[r²SCAN] B₂Ni₃Sc (space group No. 191): shear modulus = 115.2 GPa, Young's modulus = 294 GPa
[r²SCAN] CoPSc (space group No. 62): shear modulus = 102 GPa, Young's modulus = 252 GPa
[PBE] GaRh₂Zr (space group No. 139): shear modulus = 68 GPa, Young's modulus = 182 GPa
[PBE] FeGeSc (space group No. 189): shear modulus = 61 GPa, Young's modulus = 151 GPa
[r²SCAN] TiWB2 (space group I41md): shear modulus = 234 GPa, Young's modulus = 556 GPa
[r²SCAN] YAuPb (space group F-43m): shear modulus = 39 GPa, Young's modulus = 101 GPa
[r²SCAN] FeCoRuGe (space group F-43m): shear modulus = 82 GPa, Young's modulus = 218 GPa
[r²SCAN+rVV10] Hg₃O₆Re (space group No. 2): shear modulus = 8 GPa, Young's modulus = 22.2 GPa
[r²SCAN] PScSiZr (space group No. 63): shear modulus = 69 GPa, Young's modulus = 173 GPa
[PBE] BCoRe (space group No. 62): shear modulus = 128.9 GPa, Young's modulus = 344 GPa
[r²SCAN] Ba₂Ge₂MgZn (space group No. 115): shear modulus = 24 GPa, Young's modulus = 59 GPa
[r²SCAN] CrOsTa₂ (space group No. 225): shear modulus = 129 GPa, Young's modulus = 335 GPa
[r²SCAN+rVV10] C₂K₂O₆Sr (space group No. 166): shear modulus = 21 GPa, Young's modulus = 55 GPa
[r²SCAN] Co₃Fe (space group No. 221): shear modulus = 68 GPa, Young's modulus = 182 GPa
[r²SCAN+rVV10] B₅CSc₃ (space group No. 189): shear modulus = 218.3 GPa, Young's modulus = 487 GPa
[r²SCAN] Ca₂InRh₂ (space group No. 127): shear modulus = 35 GPa, Young's modulus = 92 GPa